Calculated properties

| compound | case | functional | remark | result |
|---|---|---|---|---|
| low-density amorphous InGaZnO4 (5.24 g/cm³) | O atom (neighbours Ga at 1.83 Å (which has 4 O), Zn at 2.03 Å (4 O), In at 2.10 Å (5 O)), pristine structure from quench run 1, 1 eV line broadening, absolute energy scale set by the measured peak of ZnO | r²SCAN with half a core hole | not checked against measurements; a learned potential made the glass | O K-edge absorption cross section at the 1st of 4 peaks 1.01 Mb; absolute height of the 2nd of 4 peaks in the oxygen K-edge absorption spectrum 0.99 Mb; σ_abs at the 3rd of 4 O K-edge peaks 0.85 Mb; peak absorption cross section σ_peak at the oxygen K edge (4th peak out of 4) 0.53 Mb |
| the reaction CH2CHC* → CHCHC* + H* on Si-terminated IrSi(011) (axes b < a < c) | - | r²SCAN+rVV10//rev-vdW-DF2 | the same calculation in rev-vdW-DF2 missed its lab check | E_TS − E_IS, with the adsorbed reactant as initial state 0.78 eV |